Calculated properties

We ran a mean-field microkinetic model on optB88-vdW//rev-vdW-DF2 (worse than guessing on published processes) on thermal ALD of Mo on Mo(111) using MoO2Br2 and Al(CH3)3 (doses: 10 Pa for 2 s then 100 Pa for 10 s, with 5 s purges) (remark: this model missed its lab check; a real surface may go on oxidising; saturation is unsure, as dense layers rebuild the surface; no growth of Mo, with solid Al2O3 favoured; that may be false, as this functional puts deposition too far uphill) and found that its net number of Mo atoms deposited per unit area per cycle at 200 °C is 0.00 atoms/nm², its net number of Mo atoms deposited per unit area per cycle at 300 °C is 0.00 atoms/nm² and its net number of Mo atoms deposited per unit area per cycle at 400 °C is 0.00 atoms/nm².
When thermal ALD of Mo5Si3 on Si-terminated Mo5Si3(110) from MoF5, then SiH3Cl (doses: 10 Pa for 2 s then 100 Pa for 10 s, with 5 s purges) is calculated with a mean-field microkinetic model on rev-vdW-DF2 (worse than guessing on published processes) (remark: this model missed its lab check; growth from the precursor alone may be false; some by-products' volatility is assumed; saturation is unsure, as dense layers rebuild the surface; no growth of Mo5Si3; that may be false, as this functional puts deposition too far uphill; the amount may depend on the film's assumed reach), the net number of Mo atoms deposited per unit area per cycle at 300 °C is 0.080 atoms/nm² and the net number of Si atoms deposited per unit area per cycle at 300 °C is 0.16 atoms/nm².
We ran a mean-field microkinetic model on optB88-vdW//rev-vdW-DF2 (worse than guessing on published processes) on thermal ALD of MoSi2 on Si-terminated hexagonal MoSi2(10-11) from MoCl5, then SiH2I2 (doses: 10 Pa for 2 s then 100 Pa for 10 s, with 5 s purges) (remark: this model missed its lab check; some by-products' volatility is assumed; saturation is unsure, as dense layers rebuild the surface; etching; that may be false, as this functional puts deposition too far uphill; the amount may depend on the film's assumed reach) and found that its net number of Mo atoms deposited per unit area per cycle at 300 °C is -0.55 atoms/nm², its net number of Si atoms deposited per unit area per cycle at 300 °C is -1.1 atoms/nm², its net number of Mo atoms deposited per unit area per cycle at 400 °C is -5.0 atoms/nm² and its net number of Si atoms deposited per unit area per cycle at 400 °C is -10 atoms/nm².